A two-dimensional structure of Bi2Te3 was studied in DFT (PBE), where its minimum optical phonon frequency ω_min at the Γ point (imaginary modes negative) equals 35.03 cm-1. CTe3O (space group Cm) was studied in rev-vdW-DF2, where its unit-cell parameter a equals 14.35 Å, its lattice constant b equals 3.351 Å, its cell parameter along the c axis equals 9.482 Å, its crystal density equals 6.132 g cm⁻³, its average nearest-neighbor distance equals 2.251 Å and its β (conventional cell) equals 102.5 °. Ba2ZrRuO6 (space group P4/mmm, no. 123) was studied in DFT (PBEsol) (remark: not the ground state), where its crystal density equals 6.811 g cm⁻³, its average nearest-neighbor distance equals 2.189 Å, its unit-cell parameter a equals 4.095 Å, its cell parameter along the c axis equals 8.184 Å and its average of the 6 shortest interatomic distances from the Ru site equals 2.028 Å. Within SevenNet-l3i5 (machine-learned potential), SrB12Si (space group P4/mmm, no. 123) (remark: without LO-TO splitting) is found to have an ω_max(Γ) of 1231 cm-1.